Simulation summary

Formula & Symmetry & Theory & Average volume per atom [Å3/atom] \\
\hline
TaHfN & P4/nmm, tetragonal & DFT (PBEsol) & 14.2 \\
AlBAs2 & P-4m2, tetragonal & DFT (r2SCAN) & 18.1 \\